DFT results

According to PET-MAD, harmonic, on a structure that the potential relaxed and DFT didn't, CaZn3S4 in Pmn21 has a lowest Γ-point optical phonon frequency from a machine-learned potential (negative if imaginary) of 48 cm^-1, a ML-potential frequency of the top Gamma-point phonon excluding the LO shift of 368 cm^-1, a lowest phonon frequency at cell-doubling wavevectors from a machine-learning potential (negative if imaginary) of 24 cm^-1, a frequency of the most unstable phonon mode with a machine-learned interatomic potential (negative, or 0 if all modes are stable) of 0 cm^-1, a MLIP maximum phonon frequency of 379 cm^-1 and a mean phonon frequency ⟨ω⟩ (MLIP) of 206 cm^-1. According to DFT-r2SCAN, La2Ge2VN5 in #4 has a mean atomic volume of 15.8 Å³ per atom. At the DFT-PBEsol level, Mn2MoSi in Fm-3m shows a mean atomic volume of 11.7 Å³ per atom. At the DFT-r2SCAN level, Ti2Si in #140 shows a magnetization M of 0.00 μ_B/atom. According to DFT-r2SCAN, IrSbP in #18 has a magnetization M of 0.00 μ_B/atom. According to DFT-r2SCAN, Mg2Pd3F15 in P-1 has a crystal density of 4.46 g/cm^3, a formation energy with respect to competing phases of 2 meV per atom and a cohesive energy of the solid of 3.63 eV/atom. At the DFT-r2SCAN level, AlNbO4 in #109 shows a formation energy per atom of -3.03 eV/atom. At the DFT-r2SCAN level, MnPtGa in #216 shows a crystal density of 10.01 g/cm^3, a formation energy with respect to competing phases of 107 meV per atom, a cohesive energy of the solid of 4.47 eV/atom and an electronic DOS g(EF) of 0.43 per eV per atom. According to DFT-r2SCAN, Sr5As2S2 in Pmc21 has a crystal density of 3.97 g/cm^3, a formation energy with respect to competing phases of 18 meV per atom and a cohesive energy of the solid of 4.12 eV/atom. At the r²SCAN+rVV10 level, Er(OH)Se in #62 shows a mean atomic volume of 15.5 Å³ per atom. According to DFT-r2SCAN, a (100) slab of SrFe2S4 in #97 has a surface energy per unit area of 0.26 J/m2. According to PBEsol+DMFT at 600 K with a fixed double counting, ThTcCo3 in #187 (double counting: fixed, kelvin: 600) has a magnetic-ion contribution to the states at the poorer edge of the DMFT gap (0 if there is no gap or a wide band sets it) of 0.00 %. At the r²SCAN+rVV10 level, PtSi2O6 in #2 shows a calculated VBM–CBM gap of 2.29 eV. According to a learned potential, on a structure that the potential relaxed and DFT didn't, CrHf2N2 in #139 has a volume of the MLFF-optimized structure without DFT optimization of 12.27 Å³ per atom, a formation energy from a machine-learning potential on its own relaxed structure without DFT relaxation of -1.396 eV/atom and a machine-learned force field energy above the hull of competing phases (MLFF-optimised geometry, not optimised by DFT) of 128 meV per atom. At the r²SCAN+rVV10 level, Nb3InBi in #51 shows a formation energy per atom of 0.06 eV/atom. According to DFT-r2SCAN, Ba2CuTaTe5 in #2 has a magnetization M of 0.00 μ_B/atom. At the r²SCAN+rVV10 level, Y6As5S in #151 shows a formation energy per atom of -1.95 eV/atom. At the DFT-r2SCAN level, Co3ZnGa3 in Pmc21 shows a mean atomic volume of 12.8 Å³ per atom. According to DFT-r2SCAN, KMn2Zn2P3 in R-3m has a mean atomic volume of 20.1 Å³ per atom. At the DFT-r2SCAN level, BaAlRhO4 in #13 shows a mean atomic volume of 13.3 Å³ per atom. At the DFT-r2SCAN level, MnRu3 in #221 shows a maximum on-site magnetic moment of 3.34 Bohr magnetons, a spontaneous magnetization of 0.15 T, an abs((N_↑ − N_↓)/(N_↑ + N_↓)) at EF of 8 % and a ferromagnetic stabilization energy relative to the lowest competing magnetic order of 168 meV per magnetic atom. According to DFT-r2SCAN, the (10-11) surface of nickeline (NiAs) in P63/mmc (no spin) has a surface energy per unit area of 0.89 J/m2. At the r²SCAN+U level, SrY2NiO5 in Cmcm (remark: the magnetic order is undecided) shows a maximum on-site magnetic moment of 1.69 Bohr magnetons, a spontaneous magnetization of 0.00 T and a ferromagnetic stabilization energy relative to the lowest competing magnetic order of 0.0 meV per magnetic atom. At the DFT-r2SCAN level, BaSiBi2 in #4 shows a crystal density of 7.01 g/cm^3, a formation energy with respect to competing phases of 66 meV per atom, a cohesive energy of the solid of 3.35 eV/atom and an electronic DOS g(EF) of 0.15 per eV per atom.